Simulation summary

Compound & Symmetry & Case & Theory & Remark & Only thermodynamically stable charge state [e] \\
\hline
galena (PbS) & Fm$\bar{3}$m & Ca replacing Pb & DD-RSH-CAM & this method missed its lab check & 0.00 \\
InAlP$_{2}$ (indium aluminum phosphide) & P$\bar{4}$m2 & Y replacing In & HSE06 hybrid DFT & - & 0.00 \\
beta-MoSi2 & P6222 & interstitial Pt & DD-RSH-CAM & a lower state may be missing; this method missed its lab check & 0.00 \\
Ga$_{7}$AlAs$_{8}$ (gallium aluminum arsenide) & F$\bar{4}$3m & In replacing Al, alloy with ordered site occupancies & HSE06 hybrid DFT & - & 0.00 \\